Calculated properties

With r²SCAN, we obtain for PtCoAl [Pnma, #62] (remark: doubtful) a formation energy of -0.58 eV per atom. With HSE06, we obtain for ordered Ca3Mo0.5W1.5O9 [R3, #146] a theoretical band gap of 4.58 eV.